Q: What does HSE06 give for tetragonal Cu2MgSnTe4 (I-42m, No. 121) (carriers: electrons)?
A: The HSE06 conduction-band effective mass in the light-mass direction is 0.19 m₀, the HSE06 conduction-band effective mass in the heavy-mass direction is 0.19 m₀, the assured m*_DOS,e (HSE06) is 0.13 m₀, the HSE06 Fermi surface complexity factor for electrons is 1, the assured electron Fermi-surface complexity factor Nv*K* at the HSE06 level is 0.9 and the minimum vertical separation between the two lowest conduction bands near the CBM (HSE06) is 1.23 eV.